Y8RhPt5 (I-4) / r²SCAN / elastic stiffness C11: 142 GPa / elastic stiffness C12: 59.9 GPa / elastic stiffness C13: 60.4 GPa / elastic stiffness C33: 144 GPa / elastic stiffness C44: 9.8 GPa / elastic stiffness C66: 9.0 GPa
C10H18N2O2 (P-1) / r2SCAN+rVV10 / elastic stiffness C45: -1.1 GPa / elastic stiffness C46: 0.9 GPa / elastic stiffness C56: 1.0 GPa